DFT results

CoCu2 in I4/mmm, #139, (001)-oriented surface, 11.0 Å film
functional: DFT-PBEsol
surface energy γ: 1.84 J m-2

SrSeO3 in Pnma, #62, (100)-oriented surface, 18.7 Å film
functional: MACE-MPA-0+D3(BJ) (machine-learned potential)
surface energy γ: 0.47 J m-2

InGa2Sb3 in C222_1, #20, (110)-oriented surface, 12.0 Å film
functional: MACE-MPA-0 (machine-learned potential)
surface energy γ: 0.26 J m-2

CrIr2 in Cmcm, #63, (001)-oriented surface, 4.2 Å film
functional: DFT-r2SCAN
surface energy γ: 2.64 J m-2

MgZnGa in C2/m, #12, (100)-oriented surface, 11.3 Å film
functional: DFT-PBEsol
surface energy γ: 0.91 J m-2

CaY2Se4 in Imma, (110) surface, 11.6 Å film
functional: HSEsol+SOC
remark: doubtful: it includes the strain energy of another functional's geometry
surface energy γ: 0.45 J m-2

Y2GeAs in Cmcm, #63, (010)-oriented surface, 11.1 Å film
functional: DFT-PBEsol
surface energy γ: 0.90 J m-2

La3Co2Ga3 in C2/m, (010) surface, 4.4 Å film
functional: DFT-HSE06
remark: doubtful: it includes the strain energy of another functional's geometry
surface energy γ: 1.11 J m-2

Ru2Pt3 in R-3m, #166, (10-11)-oriented surface, 9.4 Å film
functional: r2SCAN+SOC
surface energy γ: 2.42 J m-2

Ta3TiVC5 in I4mm, (110) surface, 6.6 Å film
functional: DFT-HSE06
remark: doubtful: it includes the strain energy of another functional's geometry
surface energy γ: 1.57 J m-2

KTl2Br3 in Immm, (010) surface, 9.8 Å film
functional: DFT-r2SCAN
surface energy γ: 0.12 J m-2

Ba2TaS2Se2 in I4/mmm, #139, (100)-oriented surface, 9.5 Å film
functional: HSEsol
remark: doubtful: it includes the strain energy of another functional's geometry
surface energy γ: 0.55 J m-2

ZrCoSi in Pnma, #62, (001)-oriented surface, 17.6 Å film
functional: DFT-PBEsol
surface energy γ: 2.79 J m-2

ZrPd2Al5 in I4/mmm, #139, (100)-oriented surface, 6.1 Å film
functional: optB88-vdW
remark: doubtful: it includes the strain energy of another functional's geometry
surface energy γ: 1.71 J m-2

Li2S in P6_3/mmc, #194, (11-20)-oriented surface, 7.8 Å film
functional: DFT (LDA)
remark: doubtful: it includes the strain energy of another functional's geometry
surface energy γ: 0.55 J m-2

Sr3PbTe4 in P4/mmm, (110) surface, 9.8 Å film
functional: DFT-PBEsol
surface energy γ: 0.32 J m-2